{"formula": "thermal atomic layer deposition of PtSi from sequential PtF₆ and Si₃H₈ pulses on the silicon-terminated PtSi(011) surface (lattice parameters b < a < c)", "case": "doses: 10 Pa for 2 s then 100 Pa for 10 s, with 5 s purges", "xc": "a mean-field microkinetic model on optB88-vdW//rev-vdW-DF2 (worse than guessing on published processes)", "remark": "this model missed its lab check; some by-products' volatility is assumed; saturation is unsure, as dense layers rebuild the surface; self-limited growth; the amount may depend on the film's assumed reach", "net areal density of Pt atoms added per cycle at 200 °C [atoms/nm²]": 3.1, "net areal density of Si atoms added per cycle at 200 °C [atoms/nm²]": 3.1, "net areal density of Pt atoms added per cycle at 300 °C [atoms/nm²]": 7.1, "net areal density of Si atoms added per cycle at 300 °C [atoms/nm²]": 7.1, "net areal density of Pt atoms added per cycle at 400 °C [atoms/nm²]": 7.9, "net areal density of Si atoms added per cycle at 400 °C [atoms/nm²]": 7.9}